Simulation summary

According to ωB97M-V/SMD//B3LYP-D4, the aqueous cleavage of the Ga-O bond of GaF2(H2O)-OGa(OH)2(H2O) (a cluster model of Ga2O3) by H2O2 (keeping its O-O bond) (3 further explicit waters, etchant at 1 mol/L, a path on which the metal first binds the new group) (remark: this method missed its lab check; includes the metal's uptake of water; the metal may hold too few waters; forms with a further bridge, which can be much lower, were left out) has an electronic energy of the reactant complex relative to the separated reactants of -110.3 kJ/mol, an electronic energy of the first transition state relative to the separated reactants (Ga-O forms and H transfer) of -76.3 kJ/mol, an electronic energy of the intermediate relative to the separated reactants (with the bond whole and a new group other than water on the metal) of -103.1 kJ/mol, an electronic energy of the second transition state relative to the separated reactants (Ga-O breaks) of -70.5 kJ/mol and an electronic energy of the product complex relative to the separated reactants of -76.5 kJ/mol.
At the ωB97M-V/SMD//B3LYP-D4 level, aqueous-phase rupture of the Sn–O linkage by NH3 in a tin-oxo photoresist modeled as the cluster Sn(CH3)(OH)2-OSn(OH)2CH3 (3 further explicit waters, etchant at 1 mol/L, a path on which the metal first binds the new group) (remark: this method missed its lab check; includes the metal's uptake of water; the metal may hold too few waters; forms with a further bridge, which can be much lower, were left out) shows an electronic energy of the reactant complex relative to the separated reactants of -96.5 kJ/mol, an electronic energy of the first transition state relative to the separated reactants (Sn-N forms) of -67.3 kJ/mol, an electronic energy of the intermediate relative to the separated reactants (with the bond whole and a new group other than water on the metal) of -107.8 kJ/mol, an electronic energy of the second transition state relative to the separated reactants (Sn-O breaks) of -88.0 kJ/mol and an electronic energy of the product complex relative to the separated reactants of -96.0 kJ/mol.
According to ωB97M-V/SMD//B3LYP-D4, the reaction of the F⁻ ion with Si(SiH3)3-H (a cluster model of Si) in water that breaks the Si-H bond (no further explicit waters, etchant at 1 mol/L, associative path) (remark: this method missed its lab check; with so few waters the separated reactants lie too high, so the etchant seems too reactive) has an electronic energy of the reactant complex relative to the separated reactants of -33.1 kJ/mol, an electronic energy of the intermediate relative to the separated reactants (adduct) of -49.6 kJ/mol and an electronic energy of the product complex relative to the separated reactants of 54.8 kJ/mol.
At the ωB97M-V/SMD//B3LYP-D4 level, the rupture of the B–O bond of B(OH)2-OSi(OH)3 (a molecular model of borosilicate glass) by the OH⁻ anion in water (4 further explicit waters, etchant at 1 mol/L, associative path) (remark: this method missed its lab check) shows an electronic energy of the reactant complex relative to the separated reactants of -95.1 kJ/mol, an electronic energy of the first transition state relative to the separated reactants (B-O forms and H transfer) of -73.0 kJ/mol, an electronic energy of the intermediate relative to the separated reactants (adduct) of -117.4 kJ/mol, an electronic energy of the second transition state relative to the separated reactants (B-O breaks) of -73.6 kJ/mol and an electronic energy of the product complex relative to the separated reactants of -103.1 kJ/mol.
According to ωB97M-V/SMD//B3LYP-D4, the aqueous oxidation of the Si-Si bond of Si(OH)3-SiH2F (a cluster model of silicon) by peracetic acid (3 further explicit waters, etchant at 1 mol/L, multistep oxidation) (remark: this method missed its lab check) has an electronic energy of the reactant complex relative to the separated reactants of -47.2 kJ/mol, an electronic energy of the first transition state relative to the separated reactants (Si-O forms and H transfer) of -31.1 kJ/mol, an electronic energy of the intermediate relative to the separated reactants (with the bond whole) of -35.7 kJ/mol, an electronic energy of the second transition state relative to the separated reactants (Si-O forms, Si-Si breaks and O-O breaks) of -11.2 kJ/mol and an electronic energy of the product complex relative to the separated reactants of -645.4 kJ/mol.
According to ωB97M-V/SMD//B3LYP-D4, F⁻ attack on a SiF3-OSi(OH)3 cluster representing SiO2 with Si–O bond rupture in aqueous medium (2 further explicit waters, etchant at 1 mol/L, associative path) (remark: this method missed its lab check) has an electronic energy of the reactant complex relative to the separated reactants of -66.3 kJ/mol, an electronic energy of the first intermediate relative to the separated reactants (adduct) of -125.5 kJ/mol, an electronic energy of the second transition state relative to the separated reactants (Si-O forms) of -102.3 kJ/mol, an electronic energy of the second intermediate relative to the separated reactants (adduct) of -124.8 kJ/mol, an electronic energy of the third transition state relative to the separated reactants (2 H transfers) of -80.2 kJ/mol and an electronic energy of the third intermediate relative to the separated reactants (adduct) of -100.6 kJ/mol.
According to ωB97M-V/SMD//B3LYP-D4, aqueous Si-O scission with HF as the etching species (Si(OH)2F-OSi(OH)3 cluster for SiO2) (2 further explicit waters, etchant at 1 mol/L, associative path) (remark: this method missed its lab check) has an electronic energy of the reactant complex relative to the separated reactants of -52.5 kJ/mol, an electronic energy of the first transition state relative to the separated reactants (Si-F forms and H transfer) of -26.8 kJ/mol, an electronic energy of the first intermediate relative to the separated reactants (adduct) of -51.9 kJ/mol, an electronic energy of the second transition state relative to the separated reactants (H transfer) of -30.3 kJ/mol, an electronic energy of the second intermediate relative to the separated reactants (adduct) of -38.1 kJ/mol and an electronic energy of the third transition state relative to the separated reactants (Si-O breaks) of -33.5 kJ/mol.
At the ωB97M-V/SMD//B3LYP-D4 level, the aqueous oxidation of the Ge-Ge bond of GeH3-GeH3 (a cluster model of germanium) by ClO⁻ (3 further explicit waters, etchant at 1 mol/L, one-step oxidation) (remark: this method missed its lab check) shows an electronic energy of the reactant complex relative to the separated reactants of -21.0 kJ/mol, an electronic energy of the transition state relative to the separated reactants (2 Ge-O bonds form, Ge-Ge breaks and O-Cl breaks) of 66.9 kJ/mol and an electronic energy of the product complex relative to the separated reactants of -374.4 kJ/mol.
According to ωB97M-V/SMD//B3LYP-D4, HF cleavage of the Si-O bond of Si(CH2Cl)(CH3)2-OSiH3, a cluster model of a silylated oxide or low-k film, in water (3 further explicit waters, etchant at 1 mol/L, associative path) (remark: this method missed its lab check) has an electronic energy of the reactant complex relative to the separated reactants of -21.1 kJ/mol, an electronic energy of the first transition state relative to the separated reactants (Si-F forms and 2 H transfers) of 39.0 kJ/mol, an electronic energy of the intermediate relative to the separated reactants (adduct) of 34.0 kJ/mol, an electronic energy of the second transition state relative to the separated reactants (Si-O breaks and 2 H transfers) of 37.5 kJ/mol and an electronic energy of the product complex relative to the separated reactants of -31.1 kJ/mol.
At the ωB97M-V/SMD//B3LYP-D4 level, cleavage of the Si–O bond in Si(OH)3-OH by OH⁻ in aqueous solution (4 further explicit waters, etchant at 1 mol/L, associative path) (remark: this method missed its lab check) shows an electronic energy of the reactant complex relative to the separated reactants of -87.7 kJ/mol, an electronic energy of the first transition state relative to the separated reactants (Si-O forms) of -33.3 kJ/mol, an electronic energy of the intermediate relative to the separated reactants (adduct) of -75.8 kJ/mol, an electronic energy of the second transition state relative to the separated reactants (Si-O breaks) of -32.9 kJ/mol and an electronic energy of the product complex relative to the separated reactants of -87.4 kJ/mol.
At the ωB97M-V/SMD//B3LYP-D4 level, the aqueous cleavage of the Ge-O bond of Ge(OH)3-OGe(OH)3 (a cluster model of GeO2) by water (no further explicit waters, etchant at 1 mol/L, direct path with no adduct) (remark: this method missed its lab check) shows an electronic energy of the reactant complex relative to the separated reactants of -31.0 kJ/mol, an electronic energy of the transition state relative to the separated reactants (Ge-O forms, Ge-O breaks and H transfer) of 73.0 kJ/mol and an electronic energy of the product complex relative to the separated reactants of -27.0 kJ/mol.
At the ωB97M-V/SMD//B3LYP-D4 level, the aqueous-phase oxidation of Si(OH)2-Si at its Si-Si bond (edge site, H-passivated Si10 cluster, (100) model) by H2O2 with HCl (3 further explicit waters, etchant at 1 mol/L, its parts already together, multistep oxidation) (remark: this method missed its lab check) shows an electronic energy of the reactant complex relative to the separated reactants of -52.8 kJ/mol, an electronic energy of the first transition state relative to the separated reactants (Si-O forms and H transfer) of -2.1 kJ/mol, an electronic energy of the first intermediate relative to the separated reactants (adduct) of -18.9 kJ/mol, an electronic energy of the second transition state relative to the separated reactants (H transfer) of -1.5 kJ/mol, an electronic energy of the second intermediate relative to the separated reactants (adduct) of -6.0 kJ/mol and an electronic energy of the third transition state relative to the separated reactants (Si-O forms, Si-Si breaks, O-O breaks and H transfer) of 43.8 kJ/mol.
According to ωB97M-V/SMD//B3LYP-D4, the wet chemical oxidation of the Al-Sb bond in AlSb (cluster model AlCl2(H2O)-SbH2) by aqueous Br2 (3 further explicit waters, etchant at 1 mol/L, one-step oxidation) (remark: this method missed its lab check; includes the metal's uptake of water; the metal may hold too few waters) has an electronic energy of the reactant complex relative to the separated reactants of -63.2 kJ/mol and an electronic energy of the product complex relative to the separated reactants of -428.0 kJ/mol.
At the ωB97M-V/SMD//B3LYP-D4 level, the wet chemical oxidation of the Si-Ge bond in SiGe (cluster model SiH2(GeH3)-GeH3) by aqueous HOCl (3 further explicit waters, etchant at 1 mol/L, one-step oxidation) (remark: this method missed its lab check) shows an electronic energy of the reactant complex relative to the separated reactants of -23.9 kJ/mol, an electronic energy of the transition state relative to the separated reactants (Si-O forms, Ge-O forms, Si-Ge breaks, O-Cl breaks and H transfer) of 55.1 kJ/mol and an electronic energy of the product complex relative to the separated reactants of -401.5 kJ/mol.
At the ωB97M-V/SMD//B3LYP-D4 level, the aqueous cleavage of the Si-C bond of SiF3-CH2NH2 (a cluster model of a low-k film, as made or after a plasma) by OH⁻ (3 further explicit waters, etchant at 1 mol/L, associative path) (remark: this method missed its lab check) shows an electronic energy of the reactant complex relative to the separated reactants of -30.2 kJ/mol, an electronic energy of the first transition state relative to the separated reactants (Si-O forms and H transfer) of -24.0 kJ/mol, an electronic energy of the first intermediate relative to the separated reactants (adduct) of -147.5 kJ/mol, an electronic energy of the second transition state relative to the separated reactants (Si-O forms and H transfer) of -97.7 kJ/mol, an electronic energy of the second intermediate relative to the separated reactants (adduct) of -148.9 kJ/mol and an electronic energy of the third transition state relative to the separated reactants (Si-C breaks and H transfer) of -43.6 kJ/mol.
According to ωB97M-V/SMD//B3LYP-D4, aqueous Si-O scission with H3PO4 as the etching species (Si(GeH3)3-OH cluster for SiGe) (3 further explicit waters, etchant at 1 mol/L, direct path with no adduct) (remark: this method missed its lab check) has an electronic energy of the reactant complex relative to the separated reactants of -41.1 kJ/mol, an electronic energy of the transition state relative to the separated reactants (Si-O forms, Si-O breaks and H transfer) of 5.8 kJ/mol and an electronic energy of the product complex relative to the separated reactants of -55.4 kJ/mol.
At the ωB97M-V/SMD//B3LYP-D4 level, hydrolysis of the Si–Ge bond in the SiGe cluster model Si(GeH3)(SiH3)(OH)-GeH3 by H2O in aqueous solution (3 further explicit waters, in pure water, direct path with no adduct) (remark: this method missed its lab check) shows an electronic energy of the reactant complex relative to the separated reactants of -34.2 kJ/mol, an electronic energy of the first transition state relative to the separated reactants (Si-O forms, Si-Ge breaks and 2 H transfers) of 43.7 kJ/mol, an electronic energy of the intermediate relative to the separated reactants (with the bond broken and a new group on the center) of 26.1 kJ/mol, an electronic energy of the second transition state relative to the separated reactants (2 H transfers) of 48.4 kJ/mol and an electronic energy of the product complex relative to the separated reactants of -96.4 kJ/mol.
According to ωB97M-V/SMD//B3LYP-D4, the aqueous cleavage of the Ga-N bond of Ga(OH)F(H2O)-NHGa(OH)2(H2O) (a cluster model of GaN) by OH⁻ (3 further explicit waters, etchant at 1 mol/L, hydrolysis) (remark: this method missed its lab check; includes the metal's uptake of water; the metal may hold too few waters; forms with a further bridge, which can be much lower, were left out) has an electronic energy of the reactant complex relative to the separated reactants of -145.1 kJ/mol, an electronic energy of the transition state relative to the separated reactants (Ga-N breaks) of -84.7 kJ/mol and an electronic energy of the product complex relative to the separated reactants of -150.6 kJ/mol.
At the ωB97M-V/SMD//B3LYP-D4 level, Si-Si cleavage by OH⁻(aq) in silicon modeled as the SiH3-SiH3 cluster (4 further explicit waters, etchant at 1 mol/L, associative path) (remark: this method missed its lab check) shows an electronic energy of the reactant complex relative to the separated reactants of -18.5 kJ/mol, an electronic energy of the first transition state relative to the separated reactants (Si-O forms) of -11.3 kJ/mol, an electronic energy of the first intermediate relative to the separated reactants (adduct) of -25.2 kJ/mol, an electronic energy of the second transition state relative to the separated reactants (Si-Si breaks) of -19.1 kJ/mol, an electronic energy of the second intermediate relative to the separated reactants (with the bond broken and a new group on the center) of -25.9 kJ/mol and an electronic energy of the third transition state relative to the separated reactants (H transfer) of -16.3 kJ/mol.
According to ωB97M-V/SMD//B3LYP-D4, Si(OH)2F–OSi(OH)3 + H3O⁺(aq) (Si–O acid hydrolysis, SiO2 cluster model) (no further explicit waters, etchant at 1 mol/L, associative path) (remark: this method missed its lab check; with so few waters the separated reactants lie too high, so the etchant seems too reactive) has an electronic energy of the reactant complex relative to the separated reactants of -51.5 kJ/mol, an electronic energy of the first transition state relative to the separated reactants (Si-O forms and H transfer) of 41.1 kJ/mol, an electronic energy of the intermediate relative to the separated reactants (adduct) of 8.0 kJ/mol, an electronic energy of the second transition state relative to the separated reactants (Si-O breaks and H transfer) of 26.6 kJ/mol and an electronic energy of the product complex relative to the separated reactants of 5.4 kJ/mol.
According to ωB97M-V/SMD//B3LYP-D4, the aqueous cleavage of the Ge-O bond of Ge(SiH3)3-OH (a cluster model of SiGe) by water (3 further explicit waters, in pure water, direct path with no adduct) (remark: this method missed its lab check) has an electronic energy of the reactant complex relative to the separated reactants of -33.1 kJ/mol, an electronic energy of the transition state relative to the separated reactants (Ge-O forms, Ge-O breaks and 4 H transfers) of 64.8 kJ/mol and an electronic energy of the product complex relative to the separated reactants of -33.3 kJ/mol.
At the ωB97M-V/SMD//B3LYP-D4 level, the reaction of the H2PO4⁻ anion with In(OH)2(H2O)–OIn(OH)2(H2O) (model compound for In2O3) that cleaves the In–O linkage in water (3 further explicit waters, etchant at 1 mol/L, a path on which the metal first binds the new group) (remark: this method missed its lab check; includes the metal's uptake of water; the metal may hold too few waters; forms with a further bridge, which can be much lower, were left out) shows an electronic energy of the reactant complex relative to the separated reactants of -140.6 kJ/mol, an electronic energy of the first transition state relative to the separated reactants (In-O forms and H transfer) of -123.9 kJ/mol, an electronic energy of the intermediate relative to the separated reactants (with the bond whole and a new group other than water on the metal) of -170.3 kJ/mol, an electronic energy of the second transition state relative to the separated reactants (In-O breaks) of -133.6 kJ/mol and an electronic energy of the product complex relative to the separated reactants of -141.8 kJ/mol.
At the ωB97M-V/SMD//B3LYP-D4 level, the aqueous cleavage of the Si-Si bond of SiH(NH2)2-SiH3 (a cluster model of silicon-rich nitride) by F⁻ (3 further explicit waters, etchant at 1 mol/L, associative path) (remark: this method missed its lab check) shows an electronic energy of the reactant complex relative to the separated reactants of -34.8 kJ/mol, an electronic energy of the first transition state relative to the separated reactants (Si-F forms) of -29.8 kJ/mol, an electronic energy of the first intermediate relative to the separated reactants (adduct) of -46.9 kJ/mol, an electronic energy of the second transition state relative to the separated reactants (Si-Si breaks) of -18.8 kJ/mol, an electronic energy of the second intermediate relative to the separated reactants (with the bond broken and a new group on the center) of -27.0 kJ/mol and an electronic energy of the third transition state relative to the separated reactants (H transfer) of 8.5 kJ/mol.
At the ωB97M-V/SMD//B3LYP-D4 level, the reaction of the OH⁻ anion with SiH2(GeH3)–GeH3 (model compound for SiGe) that cleaves the Si–Ge linkage in water (1 further explicit water, etchant at 1 mol/L, associative path) (remark: this method missed its lab check; with so few waters the separated reactants lie too high, so the etchant seems too reactive) shows an electronic energy of the reactant complex relative to the separated reactants of -13.9 kJ/mol, an electronic energy of the first transition state relative to the separated reactants (Si-O forms) of -9.3 kJ/mol, an electronic energy of the first intermediate relative to the separated reactants (adduct) of -49.4 kJ/mol, an electronic energy of the second transition state relative to the separated reactants (Si-Ge breaks) of -35.7 kJ/mol, an electronic energy of the second intermediate relative to the separated reactants (with the bond broken and a new group on the center) of -64.3 kJ/mol and an electronic energy of the third transition state relative to the separated reactants (H transfer) of -33.0 kJ/mol.
According to ωB97M-V/SMD//B3LYP-D4, HF2⁻-induced rupture of the Si–Si bond in the model SiGe cluster Si(OH)3-Si(SiH3)(GeH3)2 in water (3 further explicit waters, etchant at 1 mol/L, associative path) (remark: this method missed its lab check) has an electronic energy of the reactant complex relative to the separated reactants of -63.7 kJ/mol, an electronic energy of the first transition state relative to the separated reactants (Si-F forms) of -24.8 kJ/mol, an electronic energy of the first intermediate relative to the separated reactants (adduct) of -48.0 kJ/mol, an electronic energy of the second transition state relative to the separated reactants (Si-Si breaks) of -35.7 kJ/mol, an electronic energy of the second intermediate relative to the separated reactants (with the bond broken and a new group on the center) of -62.0 kJ/mol and an electronic energy of the third transition state relative to the separated reactants (H transfer) of -47.6 kJ/mol.
According to ωB97M-V/SMD//B3LYP-D4, the aqueous cleavage of the B-O bond of BF2-OSi(OH)3 (a cluster model of borosilicate glass) by HF with H3PO4 (3 further explicit waters, etchant at 1 mol/L, its parts already together, associative path) (remark: this method missed its lab check) has an electronic energy of the reactant complex relative to the separated reactants of -48.3 kJ/mol, an electronic energy of the first transition state relative to the separated reactants (B-F forms and 2 H transfers) of -44.6 kJ/mol, an electronic energy of the first intermediate relative to the separated reactants (adduct) of -122.3 kJ/mol, an electronic energy of the second transition state relative to the separated reactants (H transfer) of -91.1 kJ/mol, an electronic energy of the second intermediate relative to the separated reactants (adduct) of -96.6 kJ/mol and an electronic energy of the product complex relative to the separated reactants of -105.6 kJ/mol.
At the ωB97M-V/SMD//B3LYP-D4 level, the aqueous cleavage of the Zn-Te bond of Zn(OH)(H2O)2-TeH (a cluster model of ZnTe) by HBr (3 further explicit waters, etchant at 1 mol/L, its parts already together, a path on which the metal first binds the new group) (remark: this method missed its lab check; includes the metal's uptake of water; the metal may hold too few waters) shows an electronic energy of the reactant complex relative to the separated reactants of -134.0 kJ/mol, an electronic energy of the first transition state relative to the separated reactants (Zn-Br forms) of -124.0 kJ/mol, an electronic energy of the intermediate relative to the separated reactants (with the bond whole and a new group other than water on the metal) of -151.3 kJ/mol, an electronic energy of the second transition state relative to the separated reactants (Zn-Te breaks) of -101.0 kJ/mol and an electronic energy of the product complex relative to the separated reactants of -106.9 kJ/mol.
At the ωB97M-V/SMD//B3LYP-D4 level, Si(OH)3–N(CH3)SiH3 + H3O⁺(aq) (Si–N acid hydrolysis, SiCN cluster model) (3 further explicit waters, etchant at 1 mol/L, associative path) (remark: this method missed its lab check) shows an electronic energy of the reactant complex relative to the separated reactants of -60.9 kJ/mol, an electronic energy of the first transition state relative to the separated reactants (Si-O forms) of -54.2 kJ/mol, an electronic energy of the intermediate relative to the separated reactants (adduct) of -69.0 kJ/mol, an electronic energy of the second transition state relative to the separated reactants (Si-N breaks and H transfer) of -33.2 kJ/mol and an electronic energy of the product complex relative to the separated reactants of -116.9 kJ/mol.
According to ωB97M-V/SMD//B3LYP-D4, the aqueous cleavage of the Ge-Ge bond of Ge(GeH3)2(OH)-GeH3 (a cluster model of germanium) by acid hydrolysis with H3O⁺ (3 further explicit waters, etchant at 1 mol/L, direct path with no adduct) (remark: this method missed its lab check; probably too high, as the hydronium must stay beside the bond) has an electronic energy of the reactant complex relative to the separated reactants of -54.5 kJ/mol, an electronic energy of the transition state relative to the separated reactants (Ge-O forms, Ge-Ge breaks and H transfer) of 105.4 kJ/mol and an electronic energy of the product complex relative to the separated reactants of -34.2 kJ/mol.
At the ωB97M-V/SMD//B3LYP-D4 level, the rupture of the Si–N linkage upon H2F3⁻ attack on Si(NHSiH3)(OH)2–NHSiH3 (a molecular model of silicon nitride) in aqueous media (3 further explicit waters, etchant at 1 mol/L, associative path) (remark: this method missed its lab check) shows an electronic energy of the reactant complex relative to the separated reactants of -57.0 kJ/mol, an electronic energy of the first transition state relative to the separated reactants (Si-F forms and H transfer) of -26.0 kJ/mol, an electronic energy of the intermediate relative to the separated reactants (adduct) of -92.7 kJ/mol, an electronic energy of the second transition state relative to the separated reactants (Si-N breaks) of -71.3 kJ/mol and an electronic energy of the product complex relative to the separated reactants of -143.3 kJ/mol.
At the ωB97M-V/SMD//B3LYP-D4 level, Ge(OH)3-GeH3 + H2O + H3O⁺ in water, Ge-Ge bond cleavage by acid hydrolysis (cluster model of germanium) (3 further explicit waters, etchant at 1 mol/L, associative path) (remark: this method missed its lab check; probably too high, as the hydronium must stay beside the bond) shows an electronic energy of the reactant complex relative to the separated reactants of -47.8 kJ/mol, an electronic energy of the first transition state relative to the separated reactants (Ge-O forms and H transfer) of -18.7 kJ/mol, an electronic energy of the first intermediate relative to the separated reactants (adduct) of -38.2 kJ/mol, an electronic energy of the second transition state relative to the separated reactants (Ge-Ge breaks and 2 H transfers) of 135.9 kJ/mol, an electronic energy of the second intermediate relative to the separated reactants (with the bond broken and a new group on the center) of 134.1 kJ/mol and an electronic energy of the third transition state relative to the separated reactants (2 H transfers) of 139.1 kJ/mol.
At the ωB97M-V/SMD//B3LYP-D4 level, the Si-Si bond rupture of SiF-Si under attack by OH⁻ (with N(CH3)4⁺) in aqueous solution, at a corner of a ten-atom cage of silicon with H caps, as on a (111) face (cluster model) (3 further explicit waters, etchant at 1 mol/L, its parts already together, associative path) (remark: this method missed its lab check) shows an electronic energy of the reactant complex relative to the separated reactants of -34.2 kJ/mol, an electronic energy of the first transition state relative to the separated reactants (Si-O forms) of -19.2 kJ/mol, an electronic energy of the intermediate relative to the separated reactants (adduct) of -102.3 kJ/mol, an electronic energy of the second transition state relative to the separated reactants (Si-Si breaks and H transfer) of -39.3 kJ/mol and an electronic energy of the product complex relative to the separated reactants of -160.4 kJ/mol.